DFT results

Task: estimate the HSE06 result for a tantalum substitutional on zirconium (site 3 of 3) in HfZr5P6 [No. 12] (1-in-15 replacement).
Answer: mean density of states in a window of roughly ±0.4 eV centred on E_F 0.427 states/eV per atom